DFT results

| compound | space group | system | theory | remark | result | experimental value |
|---|---|---|---|---|---|---|
| Nb2Pd9Sb | P4/mmm, tetragonal | 121Sb Mössbauer parameters | DFT (r2SCAN) | - | isomer shift against InSb (Sb) 1.39 mm/s; quadrupole coupling (Sb) 0.54 mm/s; field gradient Vzz (Sb) -1.23 ×10²¹ V/m²; field gradient's asymmetry (Sb) 0.00 | - |
| BaNi2Ir | R-3m, rhombohedral | - | DFT (r2SCAN) | - | shear modulus 34.3 GPa; Young's modulus 91.9 GPa; Poisson ratio 0.34; density 8.95 g/cm³; hydrostatic bulk modulus 86.9 GPa; universal anisotropy index 8.9 | - |
| Mo5Fe | Cmmm, orthorhombic | - | DFT (r2SCAN) | - | net moment 0.00 μB per atom | - |
| Hf4NiPt | I422 | - | DFT (r2SCAN) | - | plasma frequency 2.05 eV; rms Fermi velocity 2.14 ×10⁵ m/s; resistivity times mean free path 27.7 ×10⁻¹⁶ Ω m²; lowest plasma frequency 1.73 eV; highest plasma frequency 2.59 eV; resistivity times mean free path along best axis 20.3 ×10⁻¹⁶ Ω m² | - |
| Cs4Fe2O5 | C2/c, monoclinic | - | r²SCAN+U | - | largest spin moment within a sphere 3.61 μB; best other order less best altermagnet -78 meV per magnetic atom | - |
| Ti4NbPt5 | P4/mmm, tetragonal | - | DFT (r2SCAN) | - | states at Fermi level with spin-orbit coupling 0.61 per eV per atom; cohesive energy with spin-orbit coupling 5.99 eV/atom | - |
| SrCr2PaO8 | I-4m2, tetragonal | - | r²SCAN+U | - | electrons per atom (filled shells, O 2p) 4.8; band centre from the valence band top (filled shells, O 2p) -3.88 eV | - |
| Zr2Al | I4/mcm, tetragonal | - | DFT (r2SCAN) | - | energy of formation -0.36 eV per atom | - |
| Pd8AgBi2 | C2/m, monoclinic | - | DFT (r2SCAN) | - | interband ε2 (0.5 eV) 109; interband ε2 (0.75 eV) 68; interband ε2 (1 eV) 46; interband ε2 (1.25 eV) 34; interband ε2 (1.5 eV) 27; interband ε2 (2 eV) 20 | - |
| Sr2HgAsP | Cmc21 | - | r²SCAN+rVV10 | - | electrons per atom (filled shells, P 3p) 4.7; band centre from the valence band top (filled shells, P 3p) -1.92 eV | - |
| SrAg3Au9 | C2/m, monoclinic | - | DFT (r2SCAN) | - | colour CIELAB (L*) 86; colour CIELAB (a*) 0.00; colour CIELAB (b*) 18; colour CIELAB (C*) 18 | - |
| C11H12O5S | P-1, triclinic | - | r²SCAN+rVV10 | - | volume 9.2 Å³ per atom | - |
| ZrTi2Rh3 | P4/mmm, tetragonal | - | DFT (r2SCAN) | - | states at the Fermi level 0.67 per eV per atom | - |
| Zr2RhCu | Amm2, orthorhombic | - | DFT (r2SCAN) | - | permittivity at 633 nm (ε1) -1.2; permittivity at 633 nm (ε2) 18 | - |
| Ac2MgZrO6 | P21/c, monoclinic | - | r²SCAN shifted to the HSE06 gap | - | onset of direct absorption at 1 per μm 6.28 eV; calculated onset above band gap 0.14 eV; onset of direct absorption at 10 per μm 6.52 eV; direct absorption at 589 nm 0.00 per μm; efficiency of an ideal solar cell 0.5 μm thick by direct absorption 0.0 % | - |
| Pd | I4/mmm, tetragonal | - | DFT (r2SCAN) | elastically unstable | density 11.7 g/cm³ | Pd (Fm-3m): density = 12.02 g/cm³ (at STP) |
| BaSr3Ca8 | Cm | - | DFT (r2SCAN) | metallic, and in good metals electrons carry most of the heat | bulk over shear modulus 2.06; longitudinal sound speed 3.42 km/s; transverse sound speed 1.86 km/s; mean sound speed 2.07 km/s; Debye temperature 170 K; minimum lattice thermal conductivity 0.30 W/(m K) | - |
| Cs3RbAg2P2 | Pm, monoclinic | - | r²SCAN+rVV10 | - | mean Bader basin volume (Cs) 36.3 Å³; mean Bader basin volume (Rb) 28.8 Å³; mean Bader basin volume (Ag) 28.1 Å³; mean Bader basin volume (P) 35.1 Å³ | - |
| Fe2RhPt2 | C2/m, monoclinic | - | DFT (r2SCAN) | - | states at the Fermi level per eV per atom of its element (Fe 3d) 0.67; states at the Fermi level per eV per atom of its element (Rh 4d) 0.57; states at the Fermi level per eV per atom of its element (Pt 5d) 0.28 | - |
| Zr6Ni16Ga7 | Fm-3m | - | DFT (r2SCAN) | - | shear modulus 79.0 GPa; Young's modulus 206 GPa; Poisson ratio 0.30; density 8.40 g/cm³; hydrostatic bulk modulus 176 GPa; universal anisotropy index 0.01 | - |
| Ca4HfNb3N8 | R-3m | - | DFT (r2SCAN) | - | resistivity times mean free path along worst axis 25.2 ×10⁻¹⁶ Ω m² | - |
| C14H12Br4 | P-1 | - | r²SCAN+rVV10 | - | mean Bader basin volume (C) 9.9 Å³; mean Bader basin volume (H) 6.1 Å³; mean Bader basin volume (Br) 35.8 Å³ | - |
| SrPd2Bi | R-3m, rhombohedral | - | r²SCAN+rVV10 | - | mean Bader charge (Sr) 1.42 e; mean Bader charge (Pd) -0.63 e; mean Bader charge (Bi) -0.16 e | - |
| Tl3Sc2USe6 | C2/m, monoclinic | - | r²SCAN+rVV10 | - | energy of formation -1.36 eV per atom | - |
| Rb3Li2UBr9 | P-3m1, trigonal | - | r²SCAN+U | - | calculated band gap 1.62 eV | - |
| Ca3(BO3)As | P63/mmc, hexagonal | - | DFT (r2SCAN) | - | elastic constant (C11) 166 GPa; elastic constant (C12) 43.5 GPa; elastic constant (C13) 31.0 GPa; elastic constant (C33) 105 GPa; elastic constant (C44) 38.1 GPa | - |
| Ta3Nb6Pt | P21/m | - | DFT (r2SCAN) | - | mean Bader charge (Ta) -0.05 e; mean Bader charge (Nb) 0.32 e; mean Bader charge (Pt) -1.75 e | - |
| KPmSe2 | R-3m, rhombohedral | - | r²SCAN+rVV10 | - | distance to the next valence band 0.00 eV | - |
| Th2C3 | I-43d | - | DFT (r2SCAN) | - | unscreened plasma energy of free electrons 2.23 eV; lowest plasmon 15.23 eV; sunlight absorbed by an opaque piece 49 %; daylight through a 10 nm film 25 %; mean interband ε2 from 800 to 2500 nm 30 | - |
| LaAu2Ga2 | P4/nmm, tetragonal | - | DFT (r2SCAN) | - | interband ε2 (0.5 eV) 67; interband ε2 (0.75 eV) 36; interband ε2 (1 eV) 31; interband ε2 (1.25 eV) 24; interband ε2 (1.5 eV) 21; interband ε2 (2 eV) 17 | - |
| LiEu2Fe2N3 | C2/c, monoclinic | - | DFT (r2SCAN) | - | resistivity times mean free path along worst axis 268 ×10⁻¹⁶ Ω m²; spin polarisation of current 100 % | - |
| LaTiN2 | P4/nmm, tetragonal | - | DFT (r2SCAN) | - | resistivity times mean free path along worst axis 20.8 ×10⁻¹⁶ Ω m² | - |